DFT results

| compound | theory | remark | result |
|---|---|---|---|
| the reaction MoO2Br2* → MoO2Br* + Br* on Si-terminated Mo5Si3(110) | rev-vdW-DF2 | the barrier may be too low, as DFT didn't follow the whole path; it probably has a faster way to split | stretched Mo-Br bond length in the TS geometry (bond breaking) 3.34 Å; imaginary frequency of the transition state (magnitude, rigid slab) 24 cm^-1; q_ads(TS), net Bader charge -1.93 e; ZPE correction to the forward barrier -0.04 eV |
| elementary reaction MoBr4(ads) + SiCl3(ads) → MoBr3(ads) + SiBrCl3(ads) on Si-terminated hex-MoSi2(10-11) | rev-vdW-DF2 | the surface itself rearranges | stretched Mo-Br bond length in the TS geometry (bond breaking) 2.59 Å; forming Br-Si bond distance at the TS 2.55 Å; imaginary frequency of the transition state (magnitude, rigid slab) 62 cm^-1; q_ads(TS), net Bader charge -1.03 e; ZPE correction to the forward barrier -0.02 eV |